InAl2N3 in Cmc2_1 by G0W0 with the Wannier-Mott model (from r²SCAN) (remark: with the binding by the Wannier-Mott model) → computed optical gap E_opt from G_0W_0 plus the Bethe-Salpeter equation 3.86 eV, energy of the lowest-lying direct excitonic state at the G₀W₀+BSE level 3.86 eV
NaBS2 in R-3c by G0W0 with the Bethe-Salpeter equation (from r²SCAN) → computed optical gap E_opt from G_0W_0 plus the Bethe-Salpeter equation 3.57 eV, energy of the lowest-lying direct excitonic state at the G₀W₀+BSE level 3.59 eV, computed exciton binding energy included in the optical gap 0.78 eV
pyrite-type zinc diselenide by G0W0 with the Wannier-Mott model (from r²SCAN) (remark: estimated for the indirect exciton, with the direct one at 2.02 eV, and with the binding by the Wannier-Mott model) → computed optical gap E_opt from G_0W_0 plus the Bethe-Salpeter equation 1.70 eV
Bi3AsTe6 in R3m by G0W0 with the Wannier-Mott model (from r²SCAN) (remark: with the binding by the Wannier-Mott model) → computed optical gap E_opt from G_0W_0 plus the Bethe-Salpeter equation 0.52 eV, energy of the lowest-lying direct excitonic state at the G₀W₀+BSE level 0.52 eV
ilmenite-type TlSbO3 in R-3 by G0W0 with the Bethe-Salpeter equation (from r²SCAN) (remark: estimated for the indirect exciton, with the direct one at 4.18 eV) → computed optical gap E_opt from G_0W_0 plus the Bethe-Salpeter equation 3.86 eV
CdIn2GeN4 in Pmn2_1 by G0W0 with the Wannier-Mott model (from r²SCAN) (remark: with the binding by the Wannier-Mott model) → computed optical gap E_opt from G_0W_0 plus the Bethe-Salpeter equation 1.35 eV, energy of the lowest-lying direct excitonic state at the G₀W₀+BSE level 1.35 eV
Ba2AuTaO6 in P2_1/m by G0W0 with the Bethe-Salpeter equation (from r²SCAN) → computed optical gap E_opt from G_0W_0 plus the Bethe-Salpeter equation 1.56 eV, energy of the lowest-lying direct excitonic state at the G₀W₀+BSE level 1.56 eV, computed exciton binding energy included in the optical gap 0.46 eV
orthorhombic strontium bismuth titanate by G0W0 with the Bethe-Salpeter equation (from r²SCAN) → computed optical gap E_opt from G_0W_0 plus the Bethe-Salpeter equation 3.87 eV, energy of the lowest-lying direct excitonic state at the G₀W₀+BSE level 3.94 eV, computed exciton binding energy included in the optical gap 0.46 eV